First-principles data

r2SCAN gives Ti at the Al/TiN coincidence interface (Al(111) ∥ TiN(111), Ti-terminated) (1 solute per 0.90 nm², 13:12 surface unit cell match, twist angle 16.1°, TiN strain -1.7% and -1.7%) (remark: not checked against measurements; an idealized interface, with no sites tried inside the TiN; may depend on the cell's size) a segregation energy from a substitutional site in bulk Al (negative if bound) (most stable site) of -0.25 eV.
r2SCAN gives Cd at the Σ9 (221)[1-10] symmetric tilt grain boundary in fcc Al (substituting for Al 0.6 Å from the boundary plane, one solute atom per 0.96 nm²) (remark: this method missed its lab check) a segregation energy from a substitutional site in bulk Al (negative if bound) of -0.28 eV.